{"compound": "Ni(111) on Zr-ended SrZrO3(101) (orthorhombic perovskite structure)", "method": "r2SCAN+rVV10 with HSE06 band edges", "electron injection barrier [eV]": 2.37}
{"compound": "P4/mmm TiAl(101) deposited on Pnma Mg2SiO4(100)", "method": "r2SCAN+rVV10 with HSE06 band edges", "remark": "this method failed a lab check: a barrier's change between two metals on one substrate", "electron injection barrier [eV]": 2.61, "hole injection barrier [eV]": 4.17}